DFT results

LuW (Pm-3m) by DFT-r2SCAN => theoretical density 14.11 g cm⁻³, E$_{hull}$ (compound itself excluded from the hull) 809 meV per atom, cohesive energy per atom 5.34 eV/atom, density of states at the Fermi energy 0.99 per eV per atom
BaGa2GeSe6 (P1) by r2SCAN+rVV10 => heat of formation -0.99 eV/atom
LiPt$_{2}$P (lithium platinum phosphide) (Fm$\bar{3}$m) by DFT-r2SCAN => theoretical density 13.37 g cm⁻³, cohesive energy per atom 4.43 eV/atom, density of states at the Fermi energy 0.724 per eV per atom
CsNaLi$_{2}$N$_{12}$ (C2) by DFT-r2SCAN => volume per atom 16.3 Å^3/atom